{"compound": "Ti2Sb3S4", "space_group": "P-1", "method": "r²SCAN+D4", "bulk modulus B [GPa]": 26}
{"compound": "ScZr2Ti2N4", "space_group": "C2/m", "method": "r²SCAN", "bulk modulus B [GPa]": 218}
{"compound": "WRu2Os", "space_group": "Cmcm", "method": "r²SCAN", "bulk modulus B [GPa]": 354}
{"compound": "CdZn7P16", "space_group": "Pc", "method": "r²SCAN+rVV10", "bulk modulus B [GPa]": 78}
{"compound": "La2YO4Br", "space_group": "P4/mmm", "method": "r²SCAN", "bulk modulus B [GPa]": 61}
{"compound": "CsTiCl3", "space_group": "Pm-3m", "method": "r²SCAN+U", "bulk modulus B [GPa]": 34}
{"compound": "Nb18N19", "space_group": "P-4m2", "method": "r²SCAN", "bulk modulus B [GPa]": 330}
{"compound": "NaGdMg2Mo6O16", "space_group": "P3m1", "method": "r²SCAN+U", "bulk modulus B [GPa]": 166}
{"compound": "BiZn6Al6Ir5O24", "space_group": "P-3m1", "method": "r²SCAN", "bulk modulus B [GPa]": 179}
{"compound": "Na2IrN", "space_group": "P3112", "method": "r²SCAN", "bulk modulus B [GPa]": 46}
{"compound": "MnCrO4", "space_group": "Cmcm", "method": "r²SCAN+U", "bulk modulus B [GPa]": 63}
{"compound": "CuTe2O4I", "space_group": "Pca21", "method": "r²SCAN+rVV10", "bulk modulus B [GPa]": 25}
{"compound": "In2WO6", "space_group": "P321", "method": "r²SCAN", "bulk modulus B [GPa]": 168}
{"compound": "Zn3N2", "space_group": "R-3m", "method": "r²SCAN", "bulk modulus B [GPa]": 128}
{"compound": "TaNiTe2", "space_group": "Pmna", "method": "r²SCAN", "bulk modulus B [GPa]": 32}
{"compound": "Hf4Nb4TlSi8Sb4Te4", "space_group": "Cmmm", "method": "r²SCAN+rVV10", "bulk modulus B [GPa]": 69}
{"compound": "Zn2Ni3O8", "space_group": "C2/m", "method": "r²SCAN+U", "bulk modulus B [GPa]": 172}
{"compound": "Sc13Zr2N16", "space_group": "I4/mmm", "method": "r²SCAN", "bulk modulus B [GPa]": 203}
{"compound": "YBi6Te5", "space_group": "P-3m1", "method": "r²SCAN+D4", "bulk modulus B [GPa]": 33}
{"compound": "ZrGa2Al", "space_group": "I4/mmm", "method": "r²SCAN", "bulk modulus B [GPa]": 108}
{"compound": "FeB3", "space_group": "P21/m", "method": "r²SCAN", "bulk modulus B [GPa]": 283}
{"compound": "Sc4Ge5Cl", "space_group": "Cmcm", "method": "r²SCAN+rVV10", "bulk modulus B [GPa]": 87}
{"compound": "LaTeI", "space_group": "Pnma", "method": "r²SCAN+rVV10", "bulk modulus B [GPa]": 35}
{"compound": "Yb4Al2Sb2Se3", "space_group": "R-3m", "method": "r²SCAN", "bulk modulus B [GPa]": 53}
{"compound": "RbHf6N8", "space_group": "P2/m", "method": "r²SCAN", "bulk modulus B [GPa]": 111}
{"compound": "InTa6Si6N15", "space_group": "P-62m", "method": "r²SCAN", "bulk modulus B [GPa]": 128}
{"compound": "Cu2WSe4", "space_group": "I-42m", "method": "r²SCAN+rVV10", "bulk modulus B [GPa]": 29}
{"compound": "Fe2Ni3Al", "space_group": "P4/mmm", "method": "r²SCAN", "bulk modulus B [GPa]": 185}
{"compound": "Al4Si33C36", "space_group": "P3m1", "method": "r²SCAN", "bulk modulus B [GPa]": 218}
{"compound": "Sn3O4", "space_group": "P42/mbc", "method": "r²SCAN+rVV10", "bulk modulus B [GPa]": 69}
{"compound": "K2BeSiS4", "space_group": "Fddd", "method": "r²SCAN", "bulk modulus B [GPa]": 21}
{"compound": "BaMg3Ga2Ge2O10Cl2", "space_group": "C2", "method": "r²SCAN", "bulk modulus B [GPa]": 87}